First-principles data

* CsLi5Bi2 [P3m1, trigonal]: PET-MAD-S 1.6+D3(BJ) (machine-learned potential) B0 17 GPa
* Ti2Mo3Si3 [Ibam]: r2SCAN+D3(BJ) density of electronic states g(E) within roughly 0.4 eV on either side of the Fermi level 0.577 states/eV per atom